MnZrNaH6 (P3m1) was studied in r2SCAN meta-GGA, where its formation energy equals -0.24 eV/atom.
Pt4CsGe3 (P4/mmm) was studied in r2SCAN+rVV10, where its density equals 10.96 g/cm³, its energy above competing phases equals 17 meV/atom, its cohesive energy equals 5.12 eV/atom and its states at Fermi level equals 0.46 per eV per atom.
Ge3As2Te6 (R-3m) was studied in r2SCAN+rVV10, where its net magnetic moment equals 0.00 μB/atom.
Within r2SCAN meta-GGA, Tl4BS3Br (R3m) is found to have a volume of 29.2 Å³/atom.